First-principles data

Q: What does DFT-r2SCAN give for ZrIn in R-3m (non-spin-polarized)?
A: The average volume per atom is 22.2 Å³ per atom.

Q: What does DFT-r2SCAN give for TcRhGeAs in Pmn21 (remark: the magnetic order is undecided)?
A: The largest atomic magnetic moment is 0.24 μB, the saturation magnetic polarisation Js is 0.07 T, the magnitude of the spin polarization at the Fermi level is 29 % and the energy advantage of parallel spin alignment over the best alternative arrangement is 1.3 meV per magnetic atom.